Simulation summary

compound; symmetry; functional; bulk modulus [GPa]
rhombohedral Mn1 Pt3 Sb8; R-3, rhombohedral; r2SCAN; 96
cubic Lu3 Ni6 Si2; Im-3m, cubic; r2SCAN; 140
orthorhombic Mn2 S4 Sn1; Cmmm, orthorhombic; r2SCAN; 59
orthorhombic Au3 Sc1; Pmmn, orthorhombic; r2SCAN; 135
TaBS; R-3m; r2SCAN+rVV10; 85
monoclinic B2 F10 Gd1 H1; P21/m, monoclinic; r2SCAN; 49
triclinic C9H9BrN2O4; P-1, triclinic; r2SCAN+rVV10; 14
Sc5MgAg6; Immm; r2SCAN; 84
monoclinic S4 V3; C2/m, monoclinic; r2SCAN; 84
hexagonal Br3 Np1; P63/m, hexagonal; r2SCAN+rVV10; 36
tetragonal Ir1 P2 Ru1 Sr1; I-4m2, tetragonal; r2SCAN; 105
Tm5Ru2; C2/c; r2SCAN; 70
tetragonal Mg1 Se5 Y4; I4/m, tetragonal; r2SCAN; 79
monoclinic Ga2 Sc3 Zn4; C2/m, monoclinic; r2SCAN; 89
rhombohedral Na3 Pt10 Si5; R32, rhombohedral; r2SCAN; 146
MgMnSnF6; P312; r2SCAN+U; 71
monoclinic Hf2 Mg1 N6 Sc3; C2/m, monoclinic; r2SCAN; 224
trigonal Ca1 F6 Sn1; P312, trigonal; r2SCAN; 33
orthorhombic P1 Sc2 Zr1; Cmcm, orthorhombic; r2SCAN; 96
tetragonal Al3 Au4 Ca2 Mg1; P-4m2, tetragonal; r2SCAN; 80
orthorhombic MgB12C2; -; r2SCAN; 234
hexagonal Co5 Mo1; P-62m, hexagonal; r2SCAN; 222
monoclinic Ca2 Hf1 O6 Sc1; P21/c, monoclinic; r2SCAN; 149
cubic As1 Pd1 Te1; P213, cubic; r2SCAN; 96
tetragonal Ir1 Rh4 Ti5; P4/mmm, tetragonal; r2SCAN; 203
C5H12O4; I-4; r2SCAN+rVV10; 24
trigonal C1 Ga2 Mn4 N1; P-3m1, trigonal; r2SCAN; 122
tetragonal Co1 Fe1 Pt2; P4/mmm, tetragonal; r2SCAN; 223
tetragonal B2 H6 Mg1 O7; P42/n, tetragonal; r2SCAN; 57
orthorhombic Pt3 Sr2; Immm, orthorhombic; r2SCAN; 93
tetragonal Bi1 Mn1 O4; I41/amd, tetragonal; r2SCAN+U; 117
Yb(SeO3)F; P21/c; r2SCAN; 71